With HISS, we obtain for the (101) surface of TiNb2Ru3 (space group P4/mmm) (11.6 Å film) a calculated band gap of 0.00 eV.

With hybrid DFT (HSE06), we obtain for the (001) facet of Ti4Nb2Mo (space group #2) (6.0 Å thick) a calculated band gap of 0.00 eV.

With MS-PBEl, we obtain for Mg2Pd2Ga3 (space group #12) a calculated band gap of 0.00 eV.

With HSE12s, we obtain for the (110) surface of CoPd3 (space group P4/mmm) (7.6 Å film) a calculated band gap of 0.00 eV.

Calculations on Cu4Sb4SeS3Te4 (space group #6) with r²SCAN+D3(BJ) yield a calculated band gap of 0.51 eV.

With vdW-DF-C09, we obtain for Ag5AuIn4Sb4 (space group P-1) a calculated band gap of 0.00 eV.

Calculations on Zr10Ga6N (space group #162) with hybrid DFT (HSE06) yield a calculated band gap of 0.00 eV.

Calculations on Cs2AlH3F2 (space group Amm2) with M05-2X yield a calculated band gap of 6.00 eV.

Calculations on NiAl4 (space group #139) with hybrid DFT (HSE06) yield a calculated band gap of 0.00 eV.

Calculations on the (110) surface of AuSn4Sb3 (space group Pmn21) (12.0 Å film) with hybrid DFT (HSE06) yield a calculated band gap of 0.45 eV.

Calculations on the (11-20) facet of Ga2PSb (space group #156) (10.2 Å thick) with DFT (LDA) yield a calculated band gap of 0.80 eV.

With BLYP+D3(BJ), we obtain for MgZnGe4O10 (space group #5) a calculated band gap of 2.11 eV.